DFT results

According to B3LYP-D4/C-PCM, the 1st TS for Sc-N cleavage with HF2⁻(aq) as the etching species and the ScF2(H2O)-NHSc(OH)2(H2O) cluster standing in for ScN (3 further explicit waters, etchant at 1 mol/L, a path on which the metal first binds the new group; at this point: Sc-F forms) has a Sc-N distance (bond to the leaving group) of 2.182 Å, a magnitude of the imaginary frequency of 124 cm-1, a Sc-F distance (forming bond) of 2.787 Å and an angle between the forming bond and the bond to the leaving group of 76 degrees.